Simulation summary

Q: What does HSE06 hybrid DFT give for orthorhombic SnAg2MgTe4 in Ama2?
A: The energy relative to the I-4 ordering is 7.538 meV per atom.

Task: estimate the r2SCAN meta-GGA result for orthorhombic ordered Cd2Se0.5S0.5Po in Aem2.
Answer: energy relative to the I-4 ordering 1.356 meV per atom

Task: estimate the AM05 result for Na2AgBiS4 in P-42c (P-4 order with 67% unlike pairs) (remark: doubtful: it includes the strain energy of another functional's geometry).
Answer: energy relative to the I-4 ordering 36.73 meV per atom

Task: estimate the PBEsol+D3 result for orthorhombic ordered ZnSe0.25S0.25Te0.5 in Fmm2 (remark: doubtful: it includes the strain energy of another functional's geometry).
Answer: energy relative to the I-4 ordering 20.41 meV per atom

Q: What does r2SCAN meta-GGA give for orthorhombic InAg2AsS4 in Fmm2 (remark: doubtful: the cells may differ in a second way, such as a distortion that only some of them made, so their differences needn't come from the stated change)?
A: The energy relative to the I-4 ordering is -20.94 meV per atom.